First-principles data

At the LAK on r²SCAN+rVV10 geometries level, 2H-MoS2 (P63/mmc) with a substitutional P_S density of 5.8×10²⁰ cm⁻³ (1.56% of the S sublattice) (bulk layered crystal, periodic array of neutral dopants, at the undoped r2SCAN+rVV10 lattice, no spin-orbit coupling) (remark: the same calculation in HSE06 missed its lab check) shows an optical effective mass along c of the undoped host in the rigid-band approximation at the same hole concentration of 1.05 m0 and a rigid-band basal-plane (⊥ c) hole optical mass of the dopant-free host at the same carrier concentration of 0.759 m0.

According to LAK on r²SCAN geometries, anatase TiO2 (I41/amd) with F on 0.781% of the O sites (4.6×10²⁰ cm⁻³) (periodic array of neutral dopants, at the undoped r2SCAN lattice, no spin-orbit coupling) (remark: the same calculation in HSE06 missed its lab check) has a conductivity effective mass along c (pristine host, rigid-band model, same electron density) of 5.13 m0 and an optical effective mass for E ⊥ c (pure host, rigid bands, equal electron count) of 0.563 m0.